Simulation summary

| formula | symmetry | case | theory | formation energy per atom [eV/atom] |
|---|---|---|---|---|
| orthorhombic Lu2Sc4WN8 | Imm2 | - | DFT-r2SCAN | -1.75 |
| orthorhombic In2SiO5 | Pnnm | - | DFT-HSE06 | -2.08 |
| trigonal Sc4Cu7Be | P-3m1 | - | DFT-r2SCAN | -0.23 |
| tetragonal B2AsP | P-4m2 | - | DFT-r2SCAN | -0.27 |
| monoclinic Mg3WO6 | P2_1/c | - | r2SCANh | -2.71 |
| orthorhombic YGaO3 | Pna2_1 | NSP calculation | DFT-HSE06 | -2.79 |
| trigonal Ta4Zn2C3 | P-3m1 | - | DFT-r2SCAN | -0.48 |
| trigonal Bi2Cu2Se5 | P3m1 | NSP calculation | r2SCAN+rVV10 | -0.27 |